Ge3S5Se (Cm) by HSE06+D3(BJ) (remark: without LO-TO splitting) => ω_max(Γ) 405 cm⁻¹
Mg3Hf4Zr2 (P-1), at 2 GPa by DFT-PBEsol (remark: without LO-TO splitting) => ω_max(Γ) 256 cm⁻¹
WGa2 (Cmcm) by HSE12s (remark: without LO-TO splitting) => ω_max(Γ) 282 cm⁻¹
InAl3Se4 (P63mc), on the lattice of InAl3Te4 by HSE06+D3(BJ) (remark: without LO-TO splitting) => ω_max(Γ) 430 cm⁻¹
Pb3Sn3S2Se4 (P-3m1), +1.5% uniaxial strain along [1-100] by PET-OMAD-S (machine-learned potential) (remark: without LO-TO splitting) => ω_max(Γ) 208 cm⁻¹
GaAl2As2Sb (Imm2) by BEEF-vdW (remark: without LO-TO splitting) => ω_max(Γ) 338 cm⁻¹
Ca2LaNbO6 (R3), at 4 GPa by DFT-PBEsol (remark: without LO-TO splitting) => ω_max(Γ) 730 cm⁻¹
Li2Zn (Cmcm) by SevenNet-0 (machine-learned potential) (remark: without LO-TO splitting) => ω_max(Γ) 324 cm⁻¹
magnesium tantalate (Amm2) by HISS (remark: without LO-TO splitting) => ω_max(Γ) 1026 cm⁻¹
K2MgH3F (Immm), at 6 GPa by DFT-r2SCAN (remark: without LO-TO splitting) => ω_max(Γ) 1538 cm⁻¹
In2Ga (C2/m), on the lattice of In2Sn by PET-MAD-S 1.6 (machine-learned potential) (remark: without LO-TO splitting) => ω_max(Γ) 102 cm⁻¹
CoPt3O6 (Cmmm), at 2 GPa by DFT-HSE06 (remark: not the ground state; without LO-TO splitting) => ω_max(Γ) 783 cm⁻¹